Simulation summary

Compound & Space group & System & Theory & Remark & Result \\
\hline
α-cristobalite SiO$_2$(101) surface with 4.9 single silanol groups per nm² & - & band of the O-H stretch of hydrogen-bonded OH bonded to Si (one mode per cell) at the reacting site after the step O-SiMe3* + AlMe2(OiPr) → O-AlMe(OiPr)* + SiMe4 (earlier: SiMe3(NMe2) binds at O-H and loses NMe2 as HNMe2), in-plane cell area of 1.6 nm² & PBEsol & not checked against measurements; the product may have lower forms & infrared intensity (per cell, field normal to the surface) 560 km/mol \\
amorphous indium gallium zinc oxide with an atomic ratio of In:Ga:Zn = 1:4:1 & - & Ga atom (bonded to 4 O; 3.79 Å from the defect) at an O vacancy holding two H (charge +2; as one H on metal and a hydroxyl; the missing O was bonded to 2 Ga and 1 Zn; nearest metals Ga at 1.9 Å, Ga at 2.2 Å, Zn at 2.6 Å, Ga at 3.0 Å and Ga at 3.6 Å) & r2SCAN & such values missed their lab check; a learned potential made the glass & quadrupole coupling C_Q of ⁷¹Ga -19.6 MHz; field-gradient asymmetry η 0.65 \\
monoclinic hafnia & - & interstitial magnesium atom, +2 charge state, 1 × 10²⁰ defects per cm³, excluding scattering by free carriers, isotropic average & PBEsol (partly with r2SCAN force constants) + T-matrix and Boltzmann transport & the same calculation in r2SCAN missed its lab check on dopants that give free carriers; the defect's scattering is probably a little low; the host's anharmonic force constants fit less well than usual & lattice thermal conductivity at 200 K 15.8 W/(m K); lattice thermal conductivity at 400 K 8.19 W/(m K); lattice thermal conductivity at 600 K 5.74 W/(m K) \\
monoclinic zirconium dioxide & - & nickel at the zirconium position, charge -1, spin 1/2, about C1 symmetry, nucleus: Zr with 7 O at 2.05 to 2.30 Å, 3.8 Å from the atom with the most spin & DD-PBE0 on HSE06 geometries & - & net spin on the atom (in its Voronoi cell) -0.001 electrons \\
adsorbate-free Cu(111) & - & O atom (bonded to H and O, and to Cu of the surface) of intact adsorbed HO2, surface coverage 1.14 nm⁻² & RPBE ΔSCF on r2SCAN+rVV10 geometries & not checked against measurements; at best metastable, as a reacted form is lower & core-level O 1s binding-energy shift (relative to O bonded to 2 H in gaseous H2O, after adding the adsorbate-free surface's work function) -3.40 eV \\
β-silicon nitride & P6$_3$/m & complex formed by germanium at the silicon position and an interstitial hydrogen atom, total spin moment of 1 μB in the 0 charge state and 0 μB in the -1 charge state & DD-r2SCAN & it has rearranged away from the named sites; one charge is never the lowest (negative U) & mass-weighted displacement ΔQ between the charge states (0/-1) 2.55 amu^½ Å; largest displacement of an atom between the charge states (0/-1) 0.28 Å \\
Al(CH$_3$)ClI(ads) → Al(CH$_3$)I(ads) + Cl(ads) on Al/Cu-terminated θ-CuAl$_2$(101) & - & - & rev-vdW-DF2 & - & Al-Cl distance in the transition state (breaking bond) 3.04 Å; magnitude of the transition state's imaginary frequency (rigid slab) 74 cm-1; net Bader charge on the adsorbate in the transition state -0.34 e; zero-point correction to the forward barrier -0.01 eV \\
Ga3AlP4 & P-43m & Ru on Al's site, an ordered alloy & DD-RSH-CAM & - & highest stable charge 1 e; lowest stable charge -2 e \\
LaCl$_3$ in its bulk form & P63/m & etch reaction LaCl3(s) + 2 PF3(g) → LaCl3(PF3)2(g) & ωB97M-V//r2SCAN+rVV10 & only r2SCAN+rVV10 has a lab check's verdict & overall reaction energy per atom removed 3.07 eV \\
clean Ge(001)-2x1 & - & reaction SnH4(g) → SnH3* + H* (dissociative adsorption; SnH3 goes to the Sn atom and H to the Ge atom) at the two atoms of one dimer (bare Ge and bare Sn), A = 2.56 nm² per surface cell & transition-state theory on r2SCAN+rVV10 & this method missed its lab check on barriers; one fragment hasn't reached its own site & log10 of the rate constant of crossing the barrier in s⁻¹ (from the adsorbed state, 300 °C) 10.6; log10 of the rate constant of crossing the barrier in s⁻¹ (from the adsorbed state, 400 °C) 10.9; log10 of the rate constant of crossing the barrier in s⁻¹ (from the adsorbed state, 500 °C) 11.0 \\
an adatom of Cl on free-standing monolayer MoSi2N4 & - & - & dielectric-dependent range-separated hybrid r2SCAN & a charge is only barely stable; such values missed their lab check & transition level above valence band (+1/0) 0.15 eV; transition level below conduction band (+1/0) 2.70 eV; transition level relative to the vacuum level (+1/0) -5.88 eV \\
layered hexagonal GaN co-doped with 25 cat% Mg and 25 cat% Sn, held flat & - & stress-free, Ga$_{24}$Mg$_{12}$Sn$_{12}$N$_{48}$ SQS supercell, one configuration & HSE06 on r2SCAN+rVV10 geometries & this method missed its lab check & calculated band gap (counting any defect levels) 1.4 eV \\
InAs:Hg (F-43m, [Hg] = 1.1×10²¹ cm⁻³, 6.25% of the In sublattice) & - & periodic doping, neutral charge state, lattice vectors held at pristine r2SCAN+rVV10 values, SOC off & LAK on r2SCAN geometries & not checked against measurements & shift of the valence band edge on doping (aligned at the host's cores) 0.185 eV; spectral weight kept by the valence band edge 93 %; share of the valence band edge on Hg 5.7 %; shift of the conduction band edge on doping (aligned at the host's cores) 0.044 eV; spectral weight kept by the conduction band edge 100 %; share of the conduction band edge on Hg 3.0 % \\
amorphous indium gallium zinc oxide with an atomic ratio of In:Ga:Zn = 3:1:1 & - & O atom (neighbours Zn at 1.84 Å (which has 3 O), Zn at 1.89 Å (4 O), In at 2.07 Å (5 O); 2.65 Å from the defect) at an O vacancy (charge 0; the missing O was bonded to 3 In and 1 Zn; nearest metals In at 1.8 Å, In at 2.1 Å, Zn at 2.4 Å, In at 2.4 Å and Ga at 2.9 Å), smeared by 1 eV, energy axis anchored to the peak position measured for ZnO & r2SCAN with half a core hole & such values missed their lab check; a learned potential made the glass & onset of the O K-edge absorption (where the cross-section reaches 0.25 Mb) 531.37 eV; centroid of the O K-edge absorption (over 528 to 548 eV) 538.73 eV; peak energy of the O K-edge absorption (1st of 4 peaks) 535.6 eV; peak energy of the O K-edge absorption (2nd of 4 peaks) 540.2 eV; peak energy of the O K-edge absorption (3rd of 4 peaks) 542.6 eV; peak energy of the O K-edge absorption (4th of 4 peaks) 546.4 eV \\
Al–O bond cleavage by HF in the aluminum silicate cluster model Al(OH)$_2$(H$_2$O)-OSi(OH)$_3$ in aqueous solution & - & 3 additional explicit water molecules, 1 M etchant, pathway in which the metal first binds the incoming group & ωB97M-V/SMD//B3LYP-D4 & this method missed its lab check; includes the metal's uptake of water; the metal may hold too few waters; forms with a further bridge, which can be much lower, were left out & electronic energy of the product complex relative to the separated reactants -107.9 kJ/mol \\
hydroxylated α-Al$_2$O$_3$(0001) with 15.3 bridging OH per nm² & - & reaction O-H* + Zr(OMe)4 → O-Zr(OMe)3* + MeOH (first ligand exchange), in-plane supercell area of 1.37 nm² & r2SCAN+rVV10 & this method missed its lab check on barriers & activation barrier (from the adsorbed state) 0.37 eV; transition-state energy (relative to the separated reactants) -1.71 eV; reverse barrier (from the adsorbed products) 0.62 eV; overall barrier (largest rise from any state to a later one, desorption included) 0.86 eV \\
γ-InSe in space group R3m with Cd on 3.12% of its In sites, N(Cd) = 5.3×10²⁰ cm⁻³ & - & bulk layered crystal, periodic array of neutral dopants, site beside 3 Se and 1 In (in its layer's lower half, along z), at the undoped r2SCAN+rVV10 lattice, a competing form, moved to the site beside 3 Se and 1 In (in its layer's upper half, along z), site symmetry 3m & r2SCAN+rVV10 & not checked against measurements & energy relative to the preferred form with site symmetry 3m 0.00 eV; mean nearest-neighbor distance of Cd 2.687 Å; shortest nearest-neighbor distance of Cd 2.665 Å; longest nearest-neighbor distance of Cd 2.752 Å; displacement of Cd from the lattice site 0.08 Å \\
rutile titanium dioxide & P4$_2$/mnm & complex formed by magnesium at the titanium position and magnesium at the titanium position, charge -1, spin 1/2, about C1 symmetry, nucleus: O with 3 Ti at 1.90 to 2.01 Å, 2.53 Å from the atom with the most spin & r2SCAN on HSE06 geometries & this charge is never the stable one & net spin on the atom (in its Voronoi cell) 0.016 electrons \\
otherwise H-saturated Ge(110) & - & reaction Ga(C2H5)3(g) → Ga(C2H5)2* + C2H5* (dissociative adsorption) at two bonded surface atoms (bare Ge and bare Ge), A = 1.36 nm² per surface cell & HSE06-D3(BJ)//r2SCAN+rVV10 & not checked against measurements & adsorption energy before reaction (negative if bound) -0.94 eV; reaction energy (from the separated reactants to the product) -2.36 eV \\
hydroxylated hexagonal La$_2$O$_3$(0001) with a surface OH concentration of 10.0 × 10¹⁴ cm⁻² & - & surface O atom (bonded to H and 2 La, and to Hf of the adsorbate; donating an H bond to O; 0.1 Å above the adsorbate-free surface's top heavy atom) beside the adsorbed product of the step O-H* + Hf(NEtMe)4 → O-Hf(NEtMe)3* + HNEtMe, surface coverage 0.83 nm⁻² & r2SCAN on r2SCAN+rVV10 geometries & one of several forms of this termination; the surface is metastable, as it has a lower form; the product may have lower forms & Bader charge of O (ground state) -1.34 e \\
amorphous Ga-Zn-O with Ga:Zn = 2:1 & - & Ga atom (bonded to 4 O; 2.43 Å from the defect) at interstitial H (charge +1; as a hydroxyl; nearest metals Ga at 2.4 Å, Zn at 2.5 Å, Zn at 2.6 Å, Ga at 2.8 Å and Ga at 3.1 Å) & r2SCAN & not checked against measurements; a learned potential made the glass; without the cell's charged background, about 0.2 eV higher per unit of positive charge; with the core hole its sign may differ & initial-state Ga 1s binding-energy shift (relative to its element's mean in the defect-free film) 0.49 eV; initial-state Ga 1s binding-energy shift (relative to the same atom without the defect) 0.74 eV \\
AlN(000$\bar{1}$) surface with hydrogen adatoms & - & reaction GaH(g) + H* → GaH2* (insertion in a surface bond) at a surface N atom, θ(H) = 3/4, in-plane cell area 1.00 nm² & r2SCAN+rVV10 & not checked against measurements & activation barrier (from the adsorbed state) 1.26 eV; transition-state energy (relative to the separated reactants) -0.31 eV; reverse barrier 1.51 eV \\
amorphous In-Ga-Zn oxide (In:Ga:Zn = 2:1:2) & - & O atom (bonded to 2 In and 1 Ga; 3.27 Å from the defect) at interstitial H (charge +1; as a hydroxyl; nearest metals Zn at 2.4 Å, In at 2.7 Å, In at 2.7 Å, In at 2.8 Å and Zn at 2.9 Å) & r2SCAN & such values missed their lab check; a learned potential made the glass & quadrupole coupling C_Q of ¹⁷O 4.87 MHz; field-gradient asymmetry η 0.40 \\
AlOs & Pm$\bar{3}$m & freestanding 1.06-nm-thick (110)-oriented thin film, 5-layer slab & r2SCAN & this method missed its lab check on elements' work functions & work function 4.91 eV \\